Computed values

Within transition-state theory on optB88-vdW//r2SCAN+rVV10 (no better than guessing on published processes), the initial uptake of (benzene)(1,3-cyclohexadiene)ruthenium after the inhibitor bis(dimethylamino)dimethylsilane (100 Pa; a full layer wherever it stays) on Ru(0001) (bare) versus SiOCH, represented by methylated amorphous SiO2 with 2.8 Si–CH3 and 1.4 OH per nm² (precursor partial pressure 10 Pa) (remark: r2SCAN+rVV10 missed its lab check on sticking probabilities; first steps on ideal surfaces, not a film's selectivity; one patch of a glass that a learned potential made; the slab may have a lower form; this approach missed its lab check on selectivity; uptake on Ru(0001) may be too high; uptake on SiOCH may be too low) is found to have a log10 of the ratio of the uptake rate on Ru(0001) to that on SiOCH at 150 °C of 13.7, a log10 of the ratio of the uptake rate on Ru(0001) to that on SiOCH at 250 °C of 11.3 and a log10 of the ratio of the uptake rate on Ru(0001) to that on SiOCH at 350 °C of 10.5.